DFT results

Within r²SCAN, Ti2CuSi4 (Cmcm, orthorhombic) is found to have a volume of 13.8 Å³ per atom. Within r2SCAN+rVV10, the TlSeS (1 0 -1) surface (C2, monoclinic) is found to have a surface energy of 0.28 J/m².